First-principles data

| crystal | space group | system | functional | result |
|---|---|---|---|---|
| RhTeBr | P2₁/m, #11 | two-dimensional (2D) nanosheet, 4-layer slab | HSE06+D3 | ionization potential 6.31 eV |
| ZrTi₃V₈ | P3m1, #156 | magnesium substituting for titanium (next to 1 Ti, 12 V and 3 Zr), sublattice concentration 1/9 | DFT (PBEsol) | substitutional energy 0.83 eV |